Calculated properties

wurtzite AlN in P63mc, Si on Al's site next to interstitial N, charge +1, spin 1/2, about Cs symmetry, nucleus: Al with 4 N at 1.87 to 1.88 Å, 3.7 Å from the atom with the most spin, mean of 2 alike by HSE06 => quadrupole coupling eQVzz/h of ²⁷Al 2.56 MHz, field-gradient asymmetry η 0.64, net spin on the atom (in its Voronoi cell) 0.001 electrons, net p spin on the atom (in its PAW sphere) 0.001 electrons
non-crystalline In-Zn oxide of metal composition In:Zn = 1:2, In atom (bonded to 6 O; 3.40 Å from the defect) at an O vacancy holding one H (charge -1; as H on metal; the missing O was bonded to 4 Zn; nearest metals Zn at 1.6 Å, Zn at 1.6 Å, Zn at 1.8 Å, Zn at 2.1 Å and Zn at 3.3 Å) by HSE06 on r2SCAN geometries (remark: such values missed their lab check, which had only other elements; a learned potential made the glass; it may ionize in a larger cell; metals trap two of the electrons, and in HSE06 such forms are almost never as stable as charge +1) => quadrupole coupling C_Q of ¹¹⁵In -66 MHz
aminated (001) surface of monoclinic HfO₂ with 3.8 bridging NH₂ and 3.8 bridging OH groups per nm², F atom (in F2N; bonded to N; F-N 1.44 Å) of reacted NF3 (split into F2N (on N) and F (on Hf)), coverage 0.95 × 10¹⁴ cm⁻² by r2SCAN on r2SCAN+rVV10 geometries (remark: the surface is metastable, as it has a lower form; other products may be lower) => Bader charge of F (ground state) -0.36 e
Cl diffusion along the coincidence interface of Cu(111) with Ta-terminated rock-salt TaN(111), 13:9 surface unit cells, twist angle 13.9°, in-plane strain in TaN of -2.3% and -2.3% by r2SCAN (remark: this method missed its lab check; an idealized interface) => activation energy including any defect formation (along [-101]) 2.01 eV, activation energy including any defect formation (along [1-21]) 2.01 eV, activation energy in the easiest direction minus the bulk's 0.57 eV, activation energy in the easiest direction minus the bulk's, plus the segregation energy -0.45 eV
F₂ adsorbed on the hydroxylated (10-10) surface of wurtzite ZnO carrying 3.0 terminal OH, 3.0 bridging OH and 3.0 H₂O per nm², coverage 0.75 × 10¹⁴ cm⁻², molecular state by r2SCAN+rVV10 (remark: not checked against measurements; at best metastable, as a reacted form is lower in r2SCAN+rVV10) => adsorption energy (negative if bound) -0.24 eV
wet-etch reaction in which liquid water breaks the Si-Si bond of silicon modeled as a SiH₂(SiH₃)-SiH₃ cluster, 2 additional explicit water molecules, pure water, direct pathway without an adduct by DLPNO-CCSD(T)/CBS//B3LYP-D4 plus ωB97M-V/SMD solvation (remark: this method missed its lab check) => Gibbs energy barrier at 25 °C (largest rise from the reactants or any minimum reached first) 168.1 kJ/mol, log10 of the Eyring rate per bond in s⁻¹ (25 °C, in pure water) -16.7
C-type La₂O₃, Cl interstitial (Clᵢ) by HSE06 (remark: a lower state may be missing; a further charge may be stable; the guest may have taken a host atom's site; this method missed its lab check) => lowest stable charge -1 e
β-Ga₂O₃, Zr-on-Ga substitution paired with a native O interstitial (Zr_Ga–Oᵢ), charge 0, spin 1/2, on the Ga site with 6 O at a mean 2.00 Å, about C1 symmetry, nucleus: O with 2 Ga at 1.86 to 1.92 Å, 1 O at 2.05 Å and 1 Zr at 2.06 Å, 2.05 Å from the atom with the most spin by HSE06 (remark: this charge is never the stable one) => principal ¹⁷O hyperfine value (smallest in size) -4.83 MHz, principal ¹⁷O hyperfine value (middle in size) -5.38 MHz, principal ¹⁷O hyperfine value (largest in size) -144 MHz, core-polarization part of the isotropic ¹⁷O hyperfine coupling 39.6 MHz